{"compound": "AlNbO4", "space_group": "Pnc2", "system": "neutral vacancy on the niobium sublattice, 48-atom supercell", "method": "DFT-PBEsol", "average outward relaxation of the first-neighbor shell around the defect [Å]": 0.178, "largest displacement of a host atom [Å]": 0.526}